DFT results

| Compound | System | Theory | Remark | Result |
|---|---|---|---|---|
| bare Nb(110) surface | etch step CCl4(g) → CCl (on 4 Nb) + 3 Cl (each on 3 Nb) (CCl4 breaking its C-Cl bond), in-plane supercell area: 1.23 nm2 | r2SCAN+rVV10 | not checked against measurements | ΔE_rxn (separated reactants → product) -11.49 eV |
| reaction Ru(Me-amd)2(CO)* → Ru(Me-amd)(CO)* + Me-amd* on Ru(10-11) | Me-amd: N,N'-dimethylacetamidinate | RPBE//rev-vdW-DF2 | this method puts whole depositions too far uphill; close to its periodic image, so may depend on the cell's size | ΔE of reaction with adsorbates at infinite separation -0.35 eV |
| elementary step CH₃O* + * → HCHO* + H* on Ni(111) | - | r2SCAN+rVV10//rev-vdW-DF2 | not checked against measurements | ΔE of reaction with adsorbates at infinite separation 0.39 eV |
| splitting of chemisorbed SiHBr₂ into adsorbed SiBr₂ and a hydrogen adatom on Si-terminated Mo₃Si(110) | - | rev-vdW-DF2 | not checked against measurements | ΔE of reaction with adsorbates at infinite separation 0.20 eV |
| Si₀.₅Ge₀.₅(100)(2×1) with one F per dimer atom | etch step (*Ge)2(*GeF)SiF + F(g) → (*Ge)2SiF2 + *GeF• (F• breaking the Si-Ge dimer bond, from the Si side), initial first coordination shell of one Si: F at 1.59 Å and Ge at 2.38, 2.39, 2.46 Å, in-plane cell area 1.22 nm² | r2SCAN+rVV10 | not checked against measurements; one random arrangement of the alloy | ΔE_rxn (separated reactants → product) -4.49 eV |
| IrO(acac)(ads) → IrO(ads) + acac(ads) on Ir(111) | acac: acetylacetonate | r2SCAN+rVV10//rev-vdW-DF2 | this method puts whole depositions too far uphill | ΔE of reaction with adsorbates at infinite separation -0.61 eV |
| N(CH₃)₂_ads + CH₃OH_ads → HN(CH₃)₂_ads + CH₃O_ads over Mo(110) | - | RPBE//rev-vdW-DF2 | not checked against measurements | ΔE of reaction with adsorbates at infinite separation -0.81 eV |
| Al(CH₃)₂_ads + RhCl(CO)₂_ads → Al(CH₃)₂Cl_ads + Rh(CO)₂_ads over Rh(211) | - | r2SCAN+rVV10//rev-vdW-DF2 | this method puts whole depositions too far uphill; the slab's lower magnetic state isn't used | ΔE of reaction with adsorbates at infinite separation 0.13 eV |
| a-Si₃N₄ surface bearing 4.3 NH₂ groups and 4.3 NH groups per nm² | reaction iPrOH → OiPr* + H* (by O-H scission, opening one of the surface's Si-N bonds; iPrOH = isopropanol), 1.16 nm² periodic slab model | ωB97M-V//r2SCAN+rVV10 | not checked against measurements; its edge-sharing tetrahedra may be unusually reactive; one patch of a glass that a learned potential made; the slab has a lower form | reaction energy from the separated reactants to the adsorbed products -1.14 eV |
| a-Al₂O₃ | reaction Al-O + H2O → Al-OH + H-O of one molecule with one Al-O bond, lowest value found among bonds of this type | r2SCAN+rVV10 | this method missed its lab check on reaction energies; a learned potential made the glass; the search is unsure in glasses with a metal; the attacked bond doesn't fully break; includes a lasting rearrangement of the glass | overall reaction energy from the free gas molecule and guest-free glass to the product (negative if downhill) -1.00 eV |
| CH₂CCCHCHCHCC* → CH₂CCCHCHCH* + C2* on Al/Ir-terminated IrAl(110) | - | RPBE//rev-vdW-DF2 | not checked against measurements | ΔE of reaction with adsorbates at infinite separation 0.16 eV |
| W(110) surface covered by half a monolayer of oxygen on triply coordinated sites in a (2×1) pattern | reaction H2 → H* + H* (on the surface's metal atoms), 1.13 nm² periodic slab model | optB88-vdW//r2SCAN+rVV10 | not checked against measurements | reaction energy from the separated reactants to the adsorbed products -0.78 eV |